Calculated properties

orthorhombic BiNO$_{2}$F$_{6}$ (Cmmm, orthorhombic) by HSE06+D3 (remark: without LO-TO splitting) → highest Γ-point phonon frequency 2605 1/cm